formula	space group	functional	result	lab value
orthorhombic Li₇N₂Cl	Cmmm	r²SCANh	theoretical minimum direct band gap 3.19 eV; calculated density 1.61 g cm⁻³; decomposition energy ΔEd (compound minus competing phases) 87 meV atom⁻¹	-
monoclinic Pb₂SnF₆	Cm	DFT-HSE06	theoretical minimum direct band gap 4.28 eV	-
monoclinic SrCrSiO₄	C2/c	DFT-r2SCAN	theoretical minimum direct band gap 2.72 eV	-
tetragonal Cu₄SiP₈	I4₁/a	DFT-HSE06	theoretical minimum direct band gap 2.10 eV; calculated density 4.12 g cm⁻³; decomposition energy ΔEd (compound minus competing phases) 0 meV atom⁻¹	-
orthorhombic CsYZnSe₃	Cmcm	r²SCAN+rVV10	theoretical minimum direct band gap 2.60 eV	band gap = 2.41 eV (orthorhombic, single crystal, (010) face)
rhombohedral KLuO₂	R3̄m	DFT-HSE06	theoretical minimum direct band gap 5.56 eV	-
tetragonal HgSeS₂	P4̄2₁m	DFT-HSE06	theoretical minimum direct band gap 1.60 eV	-
orthorhombic Au₂ThF₆	Ibam	DFT-HSE06	theoretical minimum direct band gap 2.24 eV	-
skutterudite iridium triantimonide	-	DFT-HSE06	theoretical minimum direct band gap 0.68 eV	-
orthorhombic Ca₂CdSb₂	Pnma	DFT-HSE06	theoretical minimum direct band gap 0.77 eV	-
monoclinic CuNiTe₂O₈	P2₁/c	DFT-HSE06	theoretical minimum direct band gap 2.67 eV; calculated density 6.33 g cm⁻³	-
MnFe2O3	P-4m2	r²SCAN+U	theoretical minimum direct band gap 1.66 eV	-
KB4F13	P1	DFT-HSE06	theoretical minimum direct band gap 10.56 eV	-
MgSnAsP	I212121	DFT-HSE06	theoretical minimum direct band gap 1.72 eV	-
orthorhombic Ba₃V₄O₁₂	Cmm2	r²SCANh	theoretical minimum direct band gap 1.70 eV; calculated density 5.33 g cm⁻³	-
trigonal SrAc₂SeF₆	P3̄m1	r²SCANh	theoretical minimum direct band gap 4.72 eV; calculated density 6.82 g cm⁻³; decomposition energy ΔEd (compound minus competing phases) 13 meV atom⁻¹	-
CuNiCl4	I-4	DFT-r2SCAN	theoretical minimum direct band gap 0.42 eV	-
tetragonal magnesium chloride fluoride (MgClF)	P4/nmm	DFT-HSE06	theoretical minimum direct band gap 6.43 eV	-
monoclinic AgAuI₄	P2₁/c	HSE06+D3	theoretical minimum direct band gap 0.70 eV; calculated density 7.10 g cm⁻³	-
rock-salt lanthanum nitride	Fm3̄m	r²SCANh	theoretical minimum direct band gap 0.75 eV; calculated density 6.82 g cm⁻³	density = 6.813 g/cm³ (X-ray)
YSbO3	Pnma	DFT-HSE06	theoretical minimum direct band gap 3.85 eV	-
monoclinic potassium nitrite (KNO₂)	P2₁/c	DFT-HSE06	theoretical minimum direct band gap 4.56 eV	-
tetragonal Cs₅Te₃	I4/m	DFT-HSE06	theoretical minimum direct band gap 1.23 eV	-
NaCu2AlP2	Ibam	DFT-HSE06	theoretical minimum direct band gap 2.17 eV	-